First-principles data

With PBEsol, we obtain for S diffusion along the (10-11)[1-210] symmetric tilt grain boundary in hcp Ru (remark: the same calculation in r2SCAN missed its lab check) a S_Ru–V_Ru pair migration barrier along [1-210] of 2.13 eV, a S_Ru–V_Ru pair migration barrier along [10-1-2] of 2.77 eV, a S interstitial/interstitialcy migration energy, [1-210] direction of 1.18 eV and a S interstitial/interstitialcy migration energy, [10-1-2] direction of 2.74 eV.